Calculated properties

| formula | symmetry | system | method | remark | result |
|---|---|---|---|---|---|
| Pca2_1 Hf₀.₅Zr₀.₅O₂(111) ferroelectric capacitor with Ir(111) electrodes under short-circuit boundary conditions | - | cation-ordered monodomain film of 6 cation layers, fcc Ir electrodes strained to the film lattice, sharp interfaces, P relative to cubic fluorite, layer index increasing along P | r2SCAN+rVV10 | not checked against measurements | out-of-plane polar cation-anion offset in cation plane 1 0.13 Å; out-of-plane polar cation-anion offset in cation plane 2 0.18 Å; out-of-plane polar cation-anion offset in cation plane 3 0.18 Å; out-of-plane polar cation-anion offset in cation plane 4 0.18 Å; out-of-plane polar cation-anion offset in cation plane 5 0.17 Å; out-of-plane polar cation-anion offset in cation plane 6 0.24 Å |
| octafluorocyclobutane adsorbed on bare Rh(111) | - | 1.01 intact molecules per nm² | r2SCAN+rVV10 | - | deformation energy of the surface 0.00 eV; deformation energy of the adsorbate 0.01 eV; interaction energy of the deformed adsorbate and surface -0.48 eV; nonlocal dispersion term of the adsorption energy -0.38 eV |
| clean GaAs(001)-β2(2×4) | - | reaction SiH4(g) → SiH3* + H* (dissociative adsorption) at the two atoms of one dimer (bare As and bare As), the dimer is a top one, 2.55 nm² cell | rev-vdW-DF2//r2SCAN+rVV10 | not checked against measurements | adsorption energy before reaction (negative if bound) -0.28 eV; reaction energy (from the separated reactants to the product) 0.46 eV |
| gaseous LaMe2⁺ | - | cation of: dimethyllanthanum | ωB97M-V//ωB97X-D3(BJ) | - | ground-state spin multiplicity 1 |
| N + As system (two neutral atoms in free space) | - | for the lowest-energy unrestricted determinant found | scalar-relativistic r2SCAN | - | expectation value of S² (0.125 Å apart) 2.00; expectation value of S² (0.15 Å apart) 2.00; expectation value of S² (0.2 Å apart) 2.00; expectation value of S² (0.25 Å apart) 2.00; expectation value of S² (0.3 Å apart) 2.01; expectation value of S² (0.35 Å apart) 0.00 |
| Ru(CH₃C(CH)C(CH₂)CH₃)* → Ru* + CH₃C(CH)C(CH₂)CH₃* on Ru(0001) | - | - | harmonic transition-state theory on r2SCAN+rVV10//rev-vdW-DF2 | the same calculation in rev-vdW-DF2 missed its lab check on barriers | log10 of the forward rate constant in s⁻¹ (200 °C) 10.5; log10 of the forward rate constant in s⁻¹ (300 °C) 10.9; log10 of the forward rate constant in s⁻¹ (400 °C) 11.1; log10 of the backward rate constant in s⁻¹ (300 °C, per site at unit coverages) 7.5 |
| HfO2 | - | recoiling O atom, monoclinic baddeleyite structure, axes a < b < c, β = 99°, bonded to 4 Hf, 192-atom cell at 0 K, kicked along [0.99 -1 -0.94], 71° from pointing at a bonded neighbour, on a line that passes 0.1 Å from the O atom 3.6 Å ahead | r2SCAN molecular dynamics | - | farthest excursion of the struck atom (after a recoil of 11.9 eV) 2.32 Å |
| the reaction BO* → B* + O* on Al-terminated Al3Ti(110) | - | - | optB88-vdW//rev-vdW-DF2 | the same calculation in rev-vdW-DF2 missed its lab check | activation barrier from the adsorbed reactant 1.19 eV |
| rutile TiO2 with 2 Al for Ti and 1 O vacancy in 16 formula units | - | lowest arrangement found, (101) film at 0% biaxial strain, space group Cm, the ideal rutile cell's axes | GGA-PBEsol | not checked against measurements; functionals give different space groups; for one orientation of the dopants; the cell is polar, so this may be a frozen ferroelectric's response; undoped rutile TiO2 comes out much too soft; includes local shifts around the defects | ionic polarization from formal charges 10.4 μC/cm² |
| the gas-phase dissociative ionization e⁻ + Si(O)H(OH) → SiH(OH) + O⁺ + 2 e⁻ | - | - | ωB97M-V//ωB97X-D3(BJ) | not checked against measurements | thermochemical threshold energy at 0 K 20.00 eV |
| α-aluminium oxide | - | Se dopant on an O site, charge state 0, defect concentration 1×10²⁰ cm⁻³, orientational average | r2SCAN + T-matrix and Boltzmann transport | this method missed its lab check | reduction of the lattice thermal conductivity at 300 K 29 %; added thermal resistivity at 300 K 10 m K/kW |
| hydrogen-covered silicon (001) 2×1 surface | - | reaction GaCl3(g) + H* → GaCl2* + HCl(g) (exchange with a surface group; the two bonds swap partners) at a surface Si atom, 2.36 nm² slab cell | RPBE//r2SCAN+rVV10 | not checked against measurements | activation barrier (from the adsorbed state) 1.26 eV; transition-state energy (relative to the separated reactants) 1.39 eV; reverse barrier (from the adsorbed products) 0.79 eV; overall barrier (largest rise from any state to a later one, desorption included) 1.39 eV |
| InGaZnO₄ with an amorphous structure | - | O atom (bonded to 1 In, 1 Ga and 2 Zn; to 1 In, 1 Ga and 1 Zn without the defect; 2.62 Å from the defect) at interstitial H (charge -1; as H on metal; nearest metals Ga at 1.5 Å, Zn at 2.3 Å, Ga at 2.5 Å, Ga at 2.9 Å and Zn at 3.0 Å) | r²SCAN | such values missed their lab check; a learned potential made the glass; the structure isn't a minimum in HSE06; usually not the lowest form at this charge | quadrupole coupling C_Q of ¹⁷O 1.86 MHz; field-gradient asymmetry η 0.42 |
| gas-phase electron-impact dissociative ionization e + ClCO → CO⁺ + Cl + 2e | - | - | ωB97M-V//ωB97X-D3(BJ) | not checked against measurements | thermochemical threshold energy at 0 K 14.51 eV |
| the gas-phase dissociative ionization e⁻ + FeS2 → FeS⁺ + S + 2 e⁻ | - | - | B2GP-PLYP-D3(BJ)//ωB97X-D3(BJ) | not checked against measurements; a ground state's spin is unsure | thermochemical threshold energy at 0 K 10.48 eV |
| the gas-phase ion-pair formation e⁻ + Zr(OH) → Zr⁺ + OH⁻ + e⁻ | - | - | PBE0-D3(BJ)//ωB97X-D3(BJ) | not checked against measurements; an atom's spin-orbit lowering may be too small | thermochemical threshold energy at 0 K 9.89 eV |
| CoSi (cobalt monosilicide) | P2₁3, #198 | suspended (100)-oriented film, 1.1 nm in thickness,, 20 atomic layers, both surfaces Co/Si-terminated and cleaved 1.32 Å above the next Co/Si layer | r²SCAN | magnetic here, unlike the bulk, perhaps spuriously; functionals differ widely on its moments | largest atomic magnetic moment 1.33 μB; lowest atomic magnetic moment (negative if opposed to the largest) -1.19 μB; net sum of the atomic magnetic moments (per 20-atom cell) 0.65 μB |
| interstitial F at the asymmetric 52.2° grain boundary (3 -4 0)/(2 -11 10) (Σ75) in fcc Cu | - | site ranked 33 of 62 from the most stable by a learned potential, 1.04 solute atoms per nm² | r²SCAN | not checked against measurements; the solute changed the boundary's structure | segregation energy from its most stable site in bulk Cu (negative if bound) -0.65 eV |
| the aqueous cleavage of the Si-Ge bond of SiH(GeH3)(OH)-GeH3 (a cluster model of SiGe) by water | - | 3 further explicit waters, in pure water, direct path with no adduct | DLPNO-CCSD(T)/CBS//B3LYP-D4 plus ωB97M-V/SMD solvation | this method missed its lab check | Gibbs energy of the reactant complex relative to the separated reactants (25 °C) 15.7 kJ/mol; Gibbs energy of the first transition state relative to the separated reactants (Si-O forms, Si-Ge breaks and H transfer, 25 °C) 94.6 kJ/mol; Gibbs energy of the intermediate relative to the separated reactants (with the bond broken and a new group on the center, 25 °C) 75.7 kJ/mol; Gibbs energy of the product complex relative to the separated reactants (25 °C) -64.2 kJ/mol |
| 4H-carborundum | - | Fe dopant on a Si site, 4H structure, defect on Si_h with net charge -1 and 5 unpaired electrons, carrier scattering not included, 1e20 defects per cm³ | PBEsol (partly with r2SCAN force constants) + T-matrix and Boltzmann transport | the same calculation in r2SCAN missed its lab check on dopants that give free carriers; the defect's scattering is probably a little low; leaves out scattering by the defect's spin or reorientation | lattice thermal conductivity at 300 K (perpendicular to c) 225 W/(m K); lattice thermal conductivity at 300 K (along c) 201 W/(m K) |
| amorphous SiCN:H dielectric whose H atomic fraction is 21% (represented by Si₄₆N₃₂C₂₆H₂₈) | - | reaction Si-N + HF → Si-F + H-N of one molecule with one Si-N bond, one representative 1.79 Å bond, attacked Si coordinated by 3 N and 1 C, leaving N by 3 Si at 116° and 120° to that bond | rev-vdW-DF2 on r2SCAN+rVV10 geometries | the same calculation in r2SCAN+rVV10 missed its lab check on reaction energies; the glass is a bond-switching model; this glass's gap and easiest reactions may be those of defects; the attacked bond doesn't fully break | reaction energy (from the free gas and the empty glass, negative if favourable) -0.13 eV |
| gaseous Y(OH) | - | name: hydroxoyttrium | ωB97X-D3(BJ) | - | Hirshfeld charge on the Y atom 0.27 e; Hirshfeld charge on the hydroxo ligand -0.27 e |
| gas-phase reaction MoO2Br2 + Si(OH)2(OSiH3)2 → MoO(OSi(OH)(OSiH3)2)(OH)Br2 | - | second reactant: a molecular model of a geminal silanol; surface modeled: silica | PBE0-D3(BJ)//ωB97X-D3(BJ) | not checked against measurements | activation enthalpy at 298 K (from separated reactants, singlet path) 49.9 kJ/mol |
| Sc-Nb co-doped m-ZrO₂ (P21/c), 6.25 cat% Sc and 6.25 cat% Nb | - | no applied stress, one SQS realization with cell contents Zr₂₈Sc₂Nb₂O₆₄ | LDA | not checked against measurements | shortest edge of the pseudocubic cell 5.068 Å; middle edge of the pseudocubic cell 5.166 Å; longest edge of the pseudocubic cell 5.225 Å |
| the sublimation Al2(dmae)2(Me)4(s) → Al2(dmae)2(Me)4(g) | - | molecular crystal, space group Pccn, 4 formula units per primitive cell, hypothetical packing copied from the In analogue | r2SCAN-D4//rev-vdW-DF2 | the same calculation in rev-vdW-DF2 missed its lab check on differences between like compounds | static sublimation energy (no vibrations) 112.0 kJ/mol; sublimation enthalpy at 298 K 107.2 kJ/mol; D4 dispersion part of the static sublimation energy 68.9 kJ/mol |
| gas-phase reaction Ni(CO)3(OH2) → Ni(CO)2(OH2) + CO | - | - | a collision-limit estimate on ωB97M(2)//PBE0-D3(BJ) | not checked against measurements | log10 of an upper bound on the high-pressure rate constant in s⁻¹ (200 °C) 3.2; log10 of an upper bound on the high-pressure rate constant in s⁻¹ (300 °C) 5.7; log10 of an upper bound on the high-pressure rate constant in s⁻¹ (400 °C) 7.5 |
| shorted metal-ferroelectric-metal structure of Pca2_1 ZrO₂(001) with Ti-terminated TiN(111) as top and bottom electrodes | - | NaCl-type TiN strained onto a film of 6 cation planes, sharp-interface monodomain model, polarization relative to the cubic CaF₂-type structure | RPBE on r2SCAN+rVV10 geometries | the same calculation in r2SCAN+rVV10 missed its lab check; the film is so thin that its interfaces distort its middle; a band edge may be pinned at the Fermi level; includes any change in the interface's bonding | change in the electron barrier on polarization switching (pointing away from the electrode minus toward it) 0.24 eV |
| the reaction SiI2CH3* → SiICH3* + I* on Si-terminated tetragonal WSi2(112) | - | - | rev-vdW-DF2 | this method missed its lab check | activation barrier from the adsorbed reactant 0.36 eV |
| an isolated pair of neutral Ti and Fe atoms | - | lowest electronic state found, relative to the separate atoms | scalar-relativistic CCSD(T) | not checked against measurements | interaction energy (0.25 Å apart) 6536.0 eV; interaction energy (0.3 Å apart) 4181.1 eV; interaction energy (0.35 Å apart) 2804.0 eV; interaction energy (0.4 Å apart) 1969.9 eV; interaction energy (0.45 Å apart) 1437.5 eV; interaction energy (0.5 Å apart) 1048.8 eV |
| amorphous indium gallium zinc oxide (In:Ga:Zn = 1:3:2 in atomic ratio) with interstitial hydrogen | - | 168-atom model no. 8, E_F = E_CBM, chemical potential from ½H₂ | r²SCAN | a learned potential made the glass; not checked against measurements | formation energy at the most stable site (charge +1) -0.90 eV; formation energy at the most stable site (charge -1, counting only the hydride at -1) 0.61 eV |
| aqueous equilibrium [Zr(OH)4(H2O)2] + H2NSO3⁻ + H⁺ ⇌ [Zr(H2NSO3)(OH)3(H2O)3] | - | ligand, in any protonation state: sulfamate | ωB97M-V/SMD//B3LYP-D4 with no outer waters and a literature proton hydration energy | not checked against measurements, and ωB97M-V/SMD's mean absolute error on binding constants is 8.1 log units | log10 of the equilibrium constant at 25 °C 0.7; standard Gibbs energy of reaction at 25 °C -4.1 kJ/mol |
| 180° domain wall on (010) in polar orthorhombic (Pca21) ZrO₂ | - | with the tetragonal pattern reversed and the polar layers in register, which is locally Pbca, strained across the polar axis by +3% along a and 0% along b | r2SCAN+rVV10 | not checked against measurements | wall energy 18.7 mJ/m²; barrier for the whole wall to move one step (with oxygen staying in its cation tetrahedron) 626.3 mJ/m²; field that removes the barrier for the whole wall to move at 0 K (with oxygen staying in its cation tetrahedron) 35 MV/cm; change in polarization across the wall (with oxygen staying in its cation tetrahedron) 93.2 μC/cm²; expansion across the wall -6 pm |